{"compound": "low-density non-crystalline InGaZnO4 (mass density 5.53 g/cm³)", "system": "Zn atom (neighbours O at 2.01, 2.02, 2.03 and 2.47 Å; H at 1.71 Å; nearest metal Zn at 2.81 Å; 1.71 Å from the defect) at interstitial H (charge -1; as H on metal; nearest metals Zn at 1.7 Å, In at 1.9 Å, Zn at 2.9 Å, In at 2.9 Å and In at 3.4 Å)", "method": "r²SCAN", "remark": "not checked against measurements; a learned potential made the glass; usually not the lowest form at this charge; without the cell's charged background, about 0.2 eV higher per unit of positive charge; with the core hole its sign may differ", "Zn 1s binding energy shift without final-state effects, relative to the Zn average in the defect-free film [eV]": 0.79, "ΔE_B(Zn 1s, initial state) with respect to the same site in the defect-free cell [eV]": 0.26}